Task: estimate the rev-vdW-DF2 result for the band of the C-C stretch of CH bonded to two C and Hf (mixed with the bend of CH bonded to two C and Hf; C-C stretch of CH3 bonded to C; the higher in wavenumber of 2 such; one mode per cell) at the reacting site after the step O-H* + Hf(MeCp)2Me(OMe) → O-Hf(MeCp)Me(OMe)* + MeCpH on α-cristobalite SiO2(101) with 4.9 single silanols per nm² (1.6 nm² cell) (remark: the product may have lower forms).
Answer: average bond length for the stretching mode 1.423 Å